DFT results

formula	system	functional	remark	result
β-Si3N4(0001) with a mixed termination of Si-H at 6.0 nm⁻² and NH at 6.0 nm⁻²	tetrakis(dimethylamido)hafnium adsorbed, simulation cell cross-section 1.50 nm²	HSE06-D3(BJ)//r2SCAN+rVV10	not checked against measurements	energy of molecular adsorption, with negative values meaning bound -0.99 eV
bare (111) face of copper	reaction Ru(tmm)(CO)3 → Ru(CO)3* + tmm* (Ru(tmm)(CO)3 = tricarbonyl(trimethylenemethane)ruthenium) at a full inhibitor layer of butyltrihydroxysilane (bound by Si(nBu)(OH)3 → SiC4H11O3* + ½ H2; 5.4 per nm²), simulation cell cross-section 1.48 nm²	r2SCAN+rVV10	not checked against measurements; a surface atom is drawn up, over an unknown barrier; from a constrained structure, not a true saddle; its electronic state is in doubt; the reference layer relaxed to a lower form	transition-state energy relative to the separated reactants 3.92 eV; activation barrier relative to the adsorbed state 4.28 eV; transition-state energy difference between the inhibited and uninhibited surfaces (inhibited − uninhibited, each at its best site) 4.45 eV